Within vdW-DF, Sr2Pd2Au2Si3Ge (space group C2) (remark: doubtful: it includes the strain energy of another functional's geometry) is found to have an E<sub>mix</sub> (ref. SrPdAuSi<sub>2</sub> and SrPdAuGe<sub>2</sub>, both I-4m2) of -1.698 meV/atom.